Calculated properties

HCOOH* dissociation to HCOO* + H* on I/Mo(321) with 5.4 I atoms/nm², 1.11 nm² surface supercell; rev-vdW-DF2 (remark: this method missed its lab check on clean surfaces' barriers; the layer rearranges into a higher form than its reference, and a lower one may exist); forward barrier Ea,fwd, referenced to the adsorbed reactant: 0.31 eV; activation barrier for the back reaction starting from separately adsorbed products: 1.55 eV
Ir(CH₂CHCH₂)(CO)₃(ads) → Ir(CH₂CHCH)(CO)₃(ads) + H(ads) on Ir(111) at a CO precoverage of 5.6 nm⁻², 1.61 nm² surface supercell; r2SCAN+rVV10//rev-vdW-DF2 (remark: the same calculation in rev-vdW-DF2 missed its lab check on clean surfaces' barriers; a bond is so stretched that an adsorbate may be little more than its pieces; a ligand is bound by another atom than usual; an adsorbed state may be short-lived; the barrier may be far too high, as the path may not begin at the reactant's lowest pose); forward barrier Ea,fwd, referenced to the adsorbed reactant: 0.80 eV
dissociation of adsorbed CH₂CH(CH)O into adsorbed CHCH(CH)O and H on Rh(100); r2SCAN+rVV10//rev-vdW-DF2 (remark: the same calculation in rev-vdW-DF2 missed its lab check); forward barrier Ea,fwd, referenced to the adsorbed reactant: 0.61 eV
the reaction CH3CH2I* → C2H5* + I* on Ru(0001) precovered with 1.3 dmbd per nm², 1.59 nm² cell, dmbd: 2,3-dimethylbutadiene; RPBE//rev-vdW-DF2 (remark: further bonds break past the saddle); forward barrier Ea,fwd, referenced to the adsorbed reactant: 0.23 eV; activation barrier for the back reaction starting from separately adsorbed products: 1.38 eV